Simulation summary

We ran DFT (r2SCAN) on rhombohedral perovskite LaCuO3 (start: r²SCAN) and found that its starting DFT (r2SCAN) gap for G0W0 is 0.59 eV. When triclinic CsSrSi2NH6F22 (space group No. 1) (start: r²SCAN) is calculated with derived from DFT (r2SCAN), the starting DFT (r2SCAN) gap for G0W0 is 4.76 eV. We ran DFT (r2SCAN) on monoclinic LiFeSi2O6 (space group No. 5) (start: r²SCAN) and found that its starting DFT (r2SCAN) gap for G0W0 is 2.61 eV. We ran derived from DFT (r2SCAN) on triclinic Na2Se2O7 (space group No. 2) and found that its starting DFT (r2SCAN) gap for G0W0 is 3.99 eV. When suredaite (PbSnS3) (start: r²SCAN) is calculated with derived from DFT (r2SCAN), the starting DFT (r2SCAN) gap for G0W0 is 1.21 eV. When monoclinic copper magnesium oxide Cu2Mg3O5 (space group No. 12) (start: r²SCAN) is calculated with DFT (r2SCAN), the starting DFT (r2SCAN) gap for G0W0 is 1.44 eV. When monoclinic potassium molybdenum oxide K2Mo2O7 (space group No. 15) (start: r²SCAN) is calculated with derived from DFT (r2SCAN), the starting DFT (r2SCAN) gap for G0W0 is 4.53 eV. When orthorhombic vanadium oxide VO (space group No. 59) (start: r²SCAN) is calculated with DFT (r2SCAN), the starting DFT (r2SCAN) gap for G0W0 is 1.55 eV. We ran DFT (r2SCAN) on triclinic BaSr3Bi2Fe2O12 (space group No. 1) (start: r²SCAN) and found that its starting DFT (r2SCAN) gap for G0W0 is 0.53 eV. We ran DFT (r2SCAN) on rhombohedral palladium titanium oxide PdTiO3 (space group No. 148) (start: r²SCAN) and found that its starting DFT (r2SCAN) gap for G0W0 is 1.13 eV. When monoclinic KFeSiO4 (space group No. 9) (start: r²SCAN) is calculated with DFT (r2SCAN), the starting DFT (r2SCAN) gap for G0W0 is 2.72 eV. When CsRbAg2(NO3)2F2 (space group P-6m2) is calculated with derived from DFT (r2SCAN), the starting DFT (r2SCAN) gap for G0W0 is 1.96 eV. We ran derived from DFT (r2SCAN) on Hg2XeF6 (space group Cmce) and found that its starting DFT (r2SCAN) gap for G0W0 is 1.23 eV. We ran derived from DFT (r2SCAN) on rhombohedral Ba2V3(BF4)F18 (space group No. 146) (start: r²SCAN) and found that its starting DFT (r2SCAN) gap for G0W0 is 2.99 eV. When Rb6As2TeSe3S4 (space group P-1) is calculated with derived from DFT (r2SCAN), the starting DFT (r2SCAN) gap for G0W0 is 1.85 eV. We ran derived from DFT (r2SCAN) on KSiNH4F14 (space group P1) and found that its starting DFT (r2SCAN) gap for G0W0 is 4.71 eV. We ran derived from DFT (r2SCAN) on triclinic ReSi18N30H11 (space group No. 1) (start: r²SCAN) and found that its starting DFT (r2SCAN) gap for G0W0 is 0.90 eV. When SnWO4 (space group Pnna) is calculated with derived from DFT (r2SCAN), the starting DFT (r2SCAN) gap for G0W0 is 1.79 eV. When Ta3N5 (space group Cmcm) is calculated with derived from DFT (r2SCAN), the starting DFT (r2SCAN) gap for G0W0 is 1.60 eV. When monoclinic Na4MgIn2TiS8 (space group No. 12) is calculated with derived from DFT (r2SCAN), the starting DFT (r2SCAN) gap for G0W0 is 1.33 eV. When hexagonal cesium lead tin telluride Cs6Pb3SnTe (space group No. 186) (start: r²SCAN) is calculated with derived from DFT (r2SCAN), the starting DFT (r2SCAN) gap for G0W0 is 1.21 eV. When triclinic NaTi2Ge2NOF18 (space group No. 1) is calculated with derived from DFT (r2SCAN), the starting DFT (r2SCAN) gap for G0W0 is 3.16 eV. We ran DFT (r2SCAN) on rhombohedral SrBiCdFeO6 (space group No. 146) and found that its starting DFT (r2SCAN) gap for G0W0 is 0.50 eV. When tetragonal AgCuCdSiSe4 (space group No. 82) is calculated with derived from DFT (r2SCAN), the starting DFT (r2SCAN) gap for G0W0 is 0.67 eV.